{"formula": "C₁₂H₁₃NO₃S", "sg": "P2₁, No. 4", "xc": "r²SCAN+rVV10", "mean atoms-in-molecules (AIM) basin volume for C [Å³]": 9.3, "mean atoms-in-molecules (AIM) basin volume for H [Å³]": 6.5, "mean atoms-in-molecules (AIM) basin volume for O [Å³]": 16.9, "mean atoms-in-molecules (AIM) basin volume for N [Å³]": 13.7, "mean atoms-in-molecules (AIM) basin volume for S [Å³]": 26.5}
{"formula": "C₃₄H₂₈O₂", "sg": "P1̄, No. 2", "xc": "r²SCAN + SOC", "hole-band spin splitting [meV]": 0.00, "VB spin-splitting coefficient α [eV Å]": 0.00, "CB spin splitting [meV]": 0.00, "spin-splitting parameter α of the conduction band [eV Å]": 0.00}
{"formula": "TlErSnCl6", "sg": "P312", "xc": "r²SCAN+rVV10", "shortest Er–Cl distance [Å]": 2.61, "shortest Sn–Cl distance [Å]": 2.83, "shortest Tl–Cl distance [Å]": 3.16}
{"formula": "Ir2InB", "sg": "Imm2", "xc": "r2SCAN", "5d orbital population per Ir atom (occupied states)": 7.9, "occupied Ir 5d band center relative to the Fermi level [eV]": -3.33, "5s orbital population per In atom (occupied states)": 1.0, "occupied In 5s band center relative to the Fermi level [eV]": -6.82, "5p orbital population per In atom (occupied states)": 2.1, "occupied In 5p band center relative to the Fermi level [eV]": -4.33}
{"formula": "CoB₂S₄O₁₆", "sg": "P2₁/c, No. 14", "xc": "r²SCAN+U", "shortest S–O distance [Å]": 1.42, "shortest B–O distance [Å]": 1.45, "shortest Co–O distance [Å]": 2.04}
{"formula": "MgPtSbO₆", "sg": "P3̄1c, No. 163", "xc": "r2SCAN", "DOS at EF with SOC [per eV per atom]": 0.49}
{"formula": "C₁₀H₁₈Cu₃N₄O₁₆P₄", "sg": "P1̄, No. 2", "xc": "r²SCAN+rVV10", "Pugh ratio (K/G)": 2.29, "longitudinal sound velocity [km s⁻¹]": 5.38, "transverse sound velocity [km s⁻¹]": 2.83, "mean acoustic wave velocity [km s⁻¹]": 3.16, "Debye temperature θD [K]": 452, "lower limit of lattice thermal conductivity [W m⁻¹ K⁻¹]": 1.4}
{"formula": "ScPdPt₆", "sg": "P4/mmm, No. 123", "xc": "r2SCAN", "absolute value of eQV_zz/h at the palladium nucleus [MHz]": 73.7, "highest Pd NQR frequency [MHz]": 22.1}